compound & case & method & remark & net Mo GPC at 100 °C [atoms/nm²] & net Mo GPC at 200 °C [atoms/nm²] & net Mo GPC at 300 °C [atoms/nm²] & net Mo GPC at 400 °C [atoms/nm²] \\
\hline
thermal ALD of Mo on Mo(110) from MoO2Cl2, then SiH4 & doses: 10 Pa for 2 s then 100 Pa for 10 s, with 5 s purges & a mean-field microkinetic model on rev-vdW-DF2 (worse than guessing on published processes) & this model missed its lab check; saturation is unsure, as dense layers rebuild the surface; no growth of Mo, with solid Si favoured; that may be false, as this functional puts deposition too far uphill & 0.00 & 0.00 & 0.00 & 0.00 \\